Calculated properties

Within HSE06@PBE, BaCa2Sb2 (Cmc21) is found to have a computed E_gap of 0.7 eV. Within HSE06@PBE, HfZrO4 (Pc) is found to have a computed E_gap of 5.7 eV. Within PBE, HfZr2TiO8 (C222) (+0.8% uniaxial strain along [001]) is found to have a computed E_gap of 3.0 eV. Within optB88-vdW, rhombohedral CuInOS (R3m) is found to have a computed E_gap of 0.0 eV.